Computed values

crystal	space group	method	remark	result
Ni2Cu2InSn	P-6m2	PET-OMat-S (machine-learned potential)	-	elastic stiffness coefficient c44 19.41 GPa; Poisson's ratio (Voigt–Reuss–Hill average) 0.412
BaScSnF	No. 129	SevenNet-0 (machine-learned potential)	doubtful: it relaxed to a cell whose proportions differ from the given one's by over 8%	elastic stiffness coefficient c44 25.04 GPa; Poisson's ratio (Voigt–Reuss–Hill average) 0.358; speed of sound (longitudinal, polycrystalline) 3.995 km s⁻¹; polycrystalline transverse sound velocity 1.880 km s⁻¹; elastic-constant Debye temperature T_D 208.5 K